First-principles data

MgPt$_6$Pd (space group Fm$\bar{3}$m, No. 225), neutral platinum vacancy defect (VPt), 32-atom simulation cell; PBEsol; density of states within about 0.4 eV of the Fermi level: 1.010 states/eV per atom
Si$_5$GeC$_4$ (space group Imm2, No. 44); PBEsol; density of states within about 0.4 eV of the Fermi level: 0.099 states/eV per atom; energy of mixing from Ge3C2 and Si3C2 in the Imm2 structure: -64.93 meV/atom
Ni$_4$AgCu$_4$Sn$_3$ (space group Cm, No. 8); r²SCAN+SOC; density of states within about 0.4 eV of the Fermi level: 0.477 states/eV per atom
Nb5Te4 (space group I4/m), P substituting for Te, 1 in 12; HSE06; density of states within about 0.4 eV of the Fermi level: 0.428 states/eV per atom
Y2Ir5P2 (space group P4/mmm), neutral Ir vacancy (12-fold site), 36-atom cell; HLE17; density of states within about 0.4 eV of the Fermi level: 0.433 states/eV per atom
Ti$_8$AlGa$_5$ (space group C2/m, No. 12); PBEsol; density of states within about 0.4 eV of the Fermi level: 0.558 states/eV per atom; shear modulus (Hill average): 102.2 GPa; Young's modulus (Hill average): 242.8 GPa; highest zone-centre vibration of the computed cell: 407.5 cm⁻¹; energy of mixing from Ti4Al3 and Ti4Ga3 in the P6/mmm structure: -5.395 meV/atom; Poisson's ratio (Hill average): 0.188
IrCu$_7$ (space group P4/mmm, No. 123), neutral copper vacancy defect (VCu) (site 2 of 4), 32-atom simulation cell; PBEsol; density of states within about 0.4 eV of the Fermi level: 0.630 states/eV per atom
TiMoSe$_2$Te$_2$ (space group P3m1, No. 156); AM05; density of states within about 0.4 eV of the Fermi level: 0.508 states/eV per atom
Nb$_2$Si$_3$C$_5$ (space group P3m1, No. 156); rev-vdW-DF2; density of states within about 0.4 eV of the Fermi level: 0.345 states/eV per atom
Y$_4$AsSe$_3$ (space group I4/mmm, No. 139), substitutional zirconium on the yttrium site (ZrY) (next to 2 As and 4 Se), 1/16 substitution; HSE06; density of states within about 0.4 eV of the Fermi level: 0.361 states/eV per atom
HfFe$_4$Ni (space group F$\bar{4}$3m, No. 216); rVV10; density of states within about 0.4 eV of the Fermi level: 1.121 states/eV per atom; spin polarisation near the Fermi level: -30.41 %; largest spin moment on one atom: 1.860 μB
Nb$_2$CSb (space group R$\bar{3}$m, No. 166), substitutional tin on the antimony site (SnSb), 1/13 substitution; PBEsol; density of states within about 0.4 eV of the Fermi level: 0.641 states/eV per atom
Nb$_3$V$_2$C$_2$N$_3$ (space group P3m1, No. 156); r²SCAN+SOC; density of states within about 0.4 eV of the Fermi level: 0.505 states/eV per atom
Pd$_{13}$Au$_3$ (space group Amm2, No. 38); r2SCAN; density of states within about 0.4 eV of the Fermi level: 1.473 states/eV per atom
Pd3Au4Bi (space group I4/mmm), Pt substituting for Pd (next to 8 Au and 4 Pd), 1 in 15; r2SCAN; density of states within about 0.4 eV of the Fermi level: 0.418 states/eV per atom
Co4InSe8 (space group I-4m2); r²SCAN+rVV10; density of states within about 0.4 eV of the Fermi level: 0.522 states/eV per atom
NbW$_3$ (space group P4$_2$/mmc, No. 131), neutral tungsten vacancy defect (VW) (12-fold site), 32-atom simulation cell; PBEsol; density of states within about 0.4 eV of the Fermi level: 0.690 states/eV per atom
ZrGaAl (space group Pnma), neutral Al-on-Zr antisite, 24-atom cell; r2SCAN; density of states within about 0.4 eV of the Fermi level: 0.346 states/eV per atom
Sc6ZnCd4Si (space group Amm2); N12; density of states within about 0.4 eV of the Fermi level: 0.833 states/eV per atom
B20 PtAl; HSE06; density of states within about 0.4 eV of the Fermi level: 0.191 states/eV per atom
δ-Pd$_2$Al$_3$ (space group P$\bar{3}$m1, No. 164), substitutional tantalum on the aluminum site (TaAl) (6-fold site), 1/27 substitution; PBEsol; density of states within about 0.4 eV of the Fermi level: 0.260 states/eV per atom
Mg$_4$IrPtAl$_2$ (space group P$\bar{6}$m2, No. 187), substitutional calcium on the magnesium site (CaMg) (next to 3 Al, 3 Ir, 4 Mg and 1 Pt), 1/16 substitution; LDA; density of states within about 0.4 eV of the Fermi level: 0.426 states/eV per atom
Cu$_7$Ge (space group Fm$\bar{3}$m, No. 225); N12-SX (remark: doubtful); density of states within about 0.4 eV of the Fermi level: 0.227 states/eV per atom
NiAs-type IrSn; optB86b-vdW; density of states within about 0.4 eV of the Fermi level: 0.443 states/eV per atom